Calculated properties

α-Al$_2$O$_3$, pair made of a Cl-on-O substitution and a native O interstitial, charge 0, spin 1/2, about C1 symmetry, nucleus: O with 4 Al at 1.78 to 2.03 Å, 2.2 Å from the atom with the most spin | HSE06 (remark: this charge is never the stable one) | isotropic ¹⁷O hyperfine constant A$_{iso}$ -23.5 MHz | A$_{dip}$(¹⁷O) (A∥ = A$_{iso}$ + 2A_dip) -6.01 MHz | C$_Q$(¹⁷O) 1.95 MHz | asymmetry parameter η 0.83 | site spin magnetisation (Voronoi-cell integration) 0.032 electrons | atomic s spin population ρ$_s$ (PAW sphere) 0.003 electrons
W(110)-(2×1)-O (θ = 1/2, 3-fold hollow sites), Cl atom (in Cl3Hf; bonded to Hf; one of 2 alike) of reacted HfCl4 (split into Cl3Hf (on O and W) and Cl (on W)), adsorption density 0.88 nm⁻² | PBEsol ΔSCF on r²SCAN+rVV10 geometries (remark: not checked against measurements; other products may be lower) | Cl 2p3/2 BE shift (after adding the work function of the surface without adsorbates, reference: Cl attached to Hf in HfCl$_4$ vapor) -2.32 eV
reaction Co(iPr-amd)2(g) + 17/10 SiH4(g) → Co(s) + 17/10 SiH3N(C(CH3)(NCH(CH3)2))(CH(CH3)2)(g) + 1/4 CH3CH2CH3(g) + 3/5 HCN(g) + 21/20 CH4(g), iPr-amd: N,N'-diisopropylacetamidinate | ωB97M(2) with measured sublimation enthalpies (remark: the same calculation in ωB97M-V missed its lab check) | ΔH$_{rxn}$(298 K) -1.38 eV
the aqueous cleavage of the Si-O bond of SiH(CH3)2-OSiH3 (a cluster model of a silylated oxide or low-k film) by F⁻, 3 further explicit waters, etchant at 1 mol/L, associative path | LC-ωPBE-D3(BJ)/SMD//B3LYP-D4 (remark: this method missed its lab check; the change with temperature is unreliable) | decadic logarithm of the Eyring–Polanyi rate per bond in s⁻¹ at 80 °C with etchant at 1 mol dm⁻³ -0.4
zinc-blende InP, Ru-on-In substitution, charge-state-specific ground-state geometry | r²SCAN | (+1/0) CTL above the VBM 0.74 eV | pressure derivative of the (+1/0) level position above the valence-band maximum -8 meV/GPa | d[E$_C$ − ε(+1/0)]/dP 93 meV/GPa
W on an Al site at the Al-terminated θ-CuAl$_2$(001)/Ta-terminated WC-type TaN(0001) coincidence interface, 1.08 nm² of interface per solute atom, surface cell ratio 3:15, relative rotation 15°, residual TaN strain 0.1% / -3.7% | PBEsol (remark: the same calculation in r2SCAN missed its lab check; an idealized interface, with no sites tried inside the TaN; a lower, rearranged form isn't counted; the conductor would break within itself first; the fracture surfaces are metastable) | Rice-Wang embrittlement energy per solute atom, signed negative for embrittlers and positive for cohesion enhancers, solute ending up on the TaN fracture surface 1.92 eV
c-In$_2$O$_3$, pair made of a Mo-on-In substitution and a vacant In site, on In bonded to 6 O at 2.19 Å on average and In bonded to 6 O at 2.19 Å on average, magnetization 1 μB per cell at charge +3 and 0 μB per cell at charge +2 | HSE06 (remark: one charge is never the lowest (negative U)) | (+3/+2) CTL above the VBM 1.41 eV | (+3/+2) CTL below the CBM 1.19 eV
otherwise hydrogen-terminated Si(001)-2×1 surface, reaction GeCl3* + H* → GeCl2* + HCl(g) (elimination from an adsorbed fragment; the group's Cl leaves with the other site's H) at neighbouring atoms of two dimers in one row (Ge-GeCl3 and Ge-H), lateral cell size 2.36 nm² | r²SCAN+rVV10 (remark: its k-points omit Γ, so the gap may be too wide) | computed gap between the highest occupied and lowest unoccupied levels of the unreacted thin slab (surface states included) 1.99 eV | computed transition-state bandgap of the thin slab with surface states included 0.70 eV